Computed values

When VMnFe14 in Cmmm is calculated with r2SCAN, the PDOS(E_F) of vanadium 3d orbitals per eV per atom of V is 0.30, the PDOS(E_F) of manganese 3d orbitals per eV per atom of Mn is 0.72 and the PDOS(E_F) of iron 3d orbitals per eV per atom of Fe is 0.57.

We ran r2SCAN on InCuSm in P-62m, no. 189 and found that its PDOS(E_F) of samarium 5d orbitals per eV per atom of Sm is 0.78, its PDOS(E_F) of copper 3d orbitals per eV per atom of Cu is 0.079, its PDOS(E_F) of indium 5s orbitals per eV per atom of In is 0.021 and its PDOS(E_F) of indium 5p orbitals per eV per atom of In is 0.43.

When GaZnNi2Sc4 in R-3m, no. 166 is calculated with r2SCAN, the PDOS(E_F) of scandium 3d orbitals per eV per atom of Sc is 0.61, the PDOS(E_F) of nickel 3d orbitals per eV per atom of Ni is 0.56, the PDOS(E_F) of zinc 3d orbitals per eV per atom of Zn is 0.010, the PDOS(E_F) of gallium 4s orbitals per eV per atom of Ga is 0.028 and the PDOS(E_F) of gallium 4p orbitals per eV per atom of Ga is 0.39.

We ran r2SCAN on GaAu6Ca2 in P-3m1, no. 164 and found that its PDOS(E_F) of calcium 3d orbitals per eV per atom of Ca is 0.37, its PDOS(E_F) of gold 5d orbitals per eV per atom of Au is 0.096, its PDOS(E_F) of gallium 4s orbitals per eV per atom of Ga is 0.099 and its PDOS(E_F) of gallium 4p orbitals per eV per atom of Ga is 0.38.

When PtNiTl2O6 in C2/m, no. 12 is calculated with r²SCAN+U, the PDOS(E_F) of thallium 6s orbitals per eV per atom of Tl is 0.002, the PDOS(E_F) of thallium 6p orbitals per eV per atom of Tl is 0.001, the PDOS(E_F) of nickel 3d orbitals per eV per atom of Ni is 0.007, the PDOS(E_F) of platinum 5d orbitals per eV per atom of Pt is 0.045 and the PDOS(E_F) of oxygen 2p orbitals per eV per atom of O is 0.015.

We ran r2SCAN on BiNi2Hf2 in P4/mbm, no. 127 and found that its PDOS(E_F) of hafnium 5d orbitals per eV per atom of Hf is 0.45, its PDOS(E_F) of nickel 3d orbitals per eV per atom of Ni is 0.20, its PDOS(E_F) of bismuth 6s orbitals per eV per atom of Bi is 0.027 and its PDOS(E_F) of bismuth 6p orbitals per eV per atom of Bi is 0.12.

When Al3Ta2Y4C3 in C2/c, no. 15 is calculated with r2SCAN, the PDOS(E_F) of yttrium 4d orbitals per eV per atom of Y is 0.43, the PDOS(E_F) of tantalum 5d orbitals per eV per atom of Ta is 0.49, the PDOS(E_F) of aluminum 3p orbitals per eV per atom of Al is 0.24 and the PDOS(E_F) of carbon 2p orbitals per eV per atom of C is 0.094.

When Ba2TiAs2 in Ibam is calculated with r²SCAN+rVV10, the PDOS(E_F) of barium 5d orbitals per eV per atom of Ba is 0.61, the PDOS(E_F) of titanium 3d orbitals per eV per atom of Ti is 1.29, the PDOS(E_F) of arsenic 4s orbitals per eV per atom of As is 0.003 and the PDOS(E_F) of arsenic 4p orbitals per eV per atom of As is 0.092.